ZrHf2PtS8 in No. 156; rev-vdW-DF2; E_f: -1.41 eV per atom
Ni2GaS3 in Cm, Cm order; DFT (PBEsol); E_f: -0.54 eV per atom
Ta2NbReSe8 in No. 25; DFT (PBEsol) (remark: doubtful: it includes the strain energy of another functional's geometry); E_f: -0.73 eV per atom
GeTa2C2Sn in No. 119; OFR2 (remark: doubtful: it includes the strain energy of another functional's geometry); E_f: 0.64 eV per atom
Ti4Rh4Sb3As in P-43m; DFT (PBEsol); E_f: -0.84 eV per atom
NaLi2MoF6 in No. 148; r2SCAN meta-GGA; E_f: -2.94 eV per atom
Cu7Sb in Fm-3m; HSE06 hybrid DFT (remark: doubtful: it includes the strain energy of another functional's geometry); E_f: 0.04 eV per atom
Zr5In2Pb in I4/mmm; TM (remark: doubtful: it includes the strain energy of another functional's geometry); E_f: -0.33 eV per atom
MgCdZn4Se6 in No. 156; HSE06 hybrid DFT; E_f: -0.92 eV per atom
Cs6OSe2 in No. 164; MACE-MPA-0 (machine-learned potential); E_f: -1.03 eV per atom
Ga4N2AsSb in No. 115; WC (remark: doubtful: it includes the strain energy of another functional's geometry); E_f: 0.01 eV per atom
In5AlP5As in No. 156; PET-OMAD-S (machine-learned potential); E_f: -0.24 eV per atom